AgTeO4 in No. 29 was studied in r2SCAN, where its electron effective mass along the a axis equals 1.8 m_0, its me*[010] equals 2.3 m_0 and its electron effective mass along c equals 3.8 m_0.
Within r²SCAN+U, CaFePuO6 in No. 163 is found to have an effective mass of conduction electrons within the a–b plane of 8.6 m_0 and an electron effective mass along c of 39 m_0.
Within r²SCAN+rVV10, Cs4LaAc3S8 in No. 166 is found to have an effective mass of conduction electrons within the a–b plane of 0.56 m_0 and an electron effective mass along c of 0.61 m_0.
Cr4OF11 in No. 3 was studied in r²SCAN+U, where its electron effective mass along c equals 1.6 m_0, its electron effective mass perpendicular to the bc plane equals 18 m_0 and its me*[010] equals 35 m_0.
NaSr2AcF8 in No. 47 was studied in r2SCAN, where its electron effective mass along the a axis equals 0.50 m_0, its me*[010] equals 0.54 m_0 and its electron effective mass along c equals 0.56 m_0.
CsAcMo2O8 in No. 164 was studied in r2SCAN, where its effective mass of conduction electrons within the a–b plane equals 1.5 m_0 and its electron effective mass along c equals 6.8 m_0.
KMoO2F3 in No. 74 was studied in r2SCAN, where its electron effective mass along the a axis equals 3.2 m_0, its me*[010] equals 3.8 m_0 and its electron effective mass along c equals 9.9 m_0.
KBeGaAs2 in No. 12 was studied in r2SCAN, where its me*[010] equals 0.12 m_0, its electron effective mass along [101] equals 0.69 m_0 and its effective electron mass at 17° to the [10−1] direction equals 1.1 m_0.
PbBiVO5 in C2/m was studied in r2SCAN, where its conduction-band effective mass at 10° from the a axis equals 1.1 m_0, its electron effective mass at 10° from c* equals 1.4 m_0 and its me*[010] equals 1.5 m_0.
RbFeBr3 in No. 15 was studied in r²SCAN+U+rVV10, where its effective electron mass at 15° to the [101] direction equals 4.3 m_0, its me* at 23° from c equals 4.8 m_0 and its me*[010] equals 22 m_0.
Within r²SCAN+rVV10, RbAgPuCl5 in No. 15 is found to have an electron effective mass along c of 8.6 m_0.
Within r²SCAN+rVV10, Mg(HSeO3)2·4H2O in No. 15 is found to have an electron eff. mass (7° off the (100) normal) of 1.8 m_0, a me*[010] of 5.1 m_0 and a me* at 7° from c of 21 m_0.
FrI2F in No. 123 was studied in r²SCAN+rVV10, where its effective mass of conduction electrons within the a–b plane equals 1.3 m_0 and its electron effective mass along c equals 0.13 m_0.
CsGaS3 in No. 14 was studied in r²SCAN+rVV10, where its me*[010] equals 1.6 m_0, its effective electron mass at 5° to the [10−1] direction equals 1.9 m_0 and its effective electron mass at 5° to the [101] direction equals 3.2 m_0.
NbOF3 in P-1 was studied in r²SCAN+rVV10, where its me* at 2° from c equals 1.5 m_0 and its electron effective mass me* (14° off the b-axis) equals 13 m_0.
germanium(II) fluoride in No. 19 was studied in r²SCAN+rVV10, where its me*[010] equals 0.73 m_0, its electron effective mass along c equals 1.3 m_0 and its electron effective mass along the a axis equals 1.7 m_0.